- Al2 Cu1, film with its surfaces parallel to the (101) planes, about 8 Å thick, with rhodium in place of the outermost copper: PBE average DOS within approximately ±0.2 eV of the Fermi level 0.444 states/eV per atom
- wurtzite magnesium telluride: LDA calculated bandgap energy 2.03 eV; vs expt.: band gap 3.49 eV (β, wurtzite, direct)
- monoclinic Bi2 Sb2 Se1 Te5 (Pm, monoclinic): vdW-DF-cx (remark: doubtful: the gap is so narrow that the bands may be inverted) effective mass of electrons 0.10 m₀
- rock-salt NbC (Fm-3m), (001) surface, 6.7 Å film: PBEsol surface energy γ 1.71 J/m²; vs expt.: NbC (Fm-3m): mean surface energy 2.35 J/m²
- rhombohedral Hf1 O3 Sn1 (R-3, rhombohedral), two-dimensional crystal, layer count 2: PBEsol electron affinity (EA) 2.47 eV
- GeS (germanium(II) sulfide), two-dimensional crystal: PBEsol (remark: doubtful: it relaxed to a cell whose proportions differ from the given one's by over 8%) electron affinity (EA) 3.52 eV
- trigonal C2 Si1 Ta1 (P3m1, trigonal), neutral missing Si atom (site 1 of 2), biaxial ε∥ = +1.5%, (0001) plane in the ordered lattice's basis, cell size 32 atoms: PBE average DOS within approximately ±0.4 eV of the Fermi level 0.366 states/eV per atom
- InAlGa2P4 (Cm): PBEsol calculated bandgap energy 1.17 eV